Task: estimate the HSE06 on r2SCAN+rVV10 geometries result for a 5-layer stack of WS2 in AbA BcB CaC AcA BaB stacking (stacking written from the bottom layer up, anion sites capitalized) (remark: not checked against measurements).
Answer: vacuum-aligned CBM at K (top-side vacuum reference) -3.849 eV, CBM weight on layer 1 from the bottom 100 %, CBM weight on layer 2 from the bottom 0.00 %, CBM weight on layer 3 from the bottom 0.00 %, CBM weight on layer 4 from the bottom 0.00 % and CBM weight on layer 5 from the bottom 0.00 %

Q: What does rev-vdW-DF2 with spin-orbit coupling give for a 5-layer stack of BN in Ab Bc Cb Ac Cb stacking (stacking written from the bottom layer up, anion sites capitalized) (remark: not checked against measurements)?
A: The conduction band edge at M with respect to the vacuum level above the slab is -1.799 eV, the CBM weight on layer 1 from the bottom is 8 %, the CBM weight on layer 2 from the bottom is 38 %, the CBM weight on layer 3 from the bottom is 39 %, the CBM weight on layer 4 from the bottom is 12 % and the CBM weight on layer 5 from the bottom is 2 %.

Task: estimate the rev-vdW-DF2 with spin-orbit coupling result for a 5-layer stack of WSe2 in AbA CaC BcB CaC AcA stacking (sites lettered from the bottom, anions in capitals) (remark: not checked against measurements).
Answer: CBM at 0.56 of Γ→K vs. vacuum (top surface) -4.139 eV, CBM weight on layer 1 from the bottom 6 %, CBM weight on layer 2 from the bottom 23 %, CBM weight on layer 3 from the bottom 43 %, CBM weight on layer 4 from the bottom 24 % and CBM weight on layer 5 from the bottom 4 %

Task: estimate the HSE06 on r2SCAN+rVV10 geometries result for a 5-layer stack of MoS2 in AbA CaC AbA BaB AcA stacking (sites lettered from the bottom, anions in capitals) (remark: not checked against measurements).
Answer: vacuum-aligned CBM at K (top-side vacuum reference) -4.321 eV, CBM weight on layer 1 from the bottom 0.00 %, CBM weight on layer 2 from the bottom 100 %, CBM weight on layer 3 from the bottom 0.00 %, CBM weight on layer 4 from the bottom 0.00 % and CBM weight on layer 5 from the bottom 0.00 %